Simulation summary

NiMg3O4 (Pm-3m) by r2SCAN+U → fully quasiharmonic direction-averaged coefficient of linear thermal expansion at 300 K (r²SCAN+U) 10.8 ×10⁻⁶ K⁻¹, fraction of the positive contribution to thermal expansion canceled by modes with negative Grüneisen parameters at 300 K (r2SCAN+U) 0.00 %
Ti2CaO4 (Cmcm) by r2SCAN+U → fully quasiharmonic direction-averaged coefficient of linear thermal expansion at 300 K (r²SCAN+U) 8.4 ×10⁻⁶ K⁻¹, fraction of the positive contribution to thermal expansion canceled by modes with negative Grüneisen parameters at 300 K (r2SCAN+U) 0.00 %
wolframite WNiO4 by r2SCAN+U → fully quasiharmonic direction-averaged coefficient of linear thermal expansion at 300 K (r²SCAN+U) 7.1 ×10⁻⁶ K⁻¹, fraction of the positive contribution to thermal expansion canceled by modes with negative Grüneisen parameters at 300 K (r2SCAN+U) 0.00 %
Fe9O10 (P-1) by r2SCAN+U → fully quasiharmonic direction-averaged coefficient of linear thermal expansion at 300 K (r²SCAN+U) 10.2 ×10⁻⁶ K⁻¹, fraction of the positive contribution to thermal expansion canceled by modes with negative Grüneisen parameters at 300 K (r2SCAN+U) 0.00 %